## B3 AlAs, carbon on the arsenic site next to hydrogen at an interstitial site, C2v-symmetric defect, net charge -2
PBEsol at r²SCAN's lattice results
mean bond length d_H–Al from the defect H to its 2 nearest Al atoms (64-atom host supercell, 1×1×1 k-mesh): 1.833 Å
mean bond length d_C–Al from the defect C to its 4 nearest Al atoms (64-atom host supercell, 1×1×1 k-mesh): 2.003 Å